Calculated properties

unsupported (111) thin film of fluorite-structured CeO2 (Fm-3m) with 5 cation layers, with 3 adsorbed H2O per face in a 51 Å² surface unit cell / r²SCAN on r²SCAN+rVV10 geometries (remark: not checked against measurements) / energy relative to the bulk cubic (fluorite, Fm-3m) phase and free H2O at 0 K 63.3 meV per cation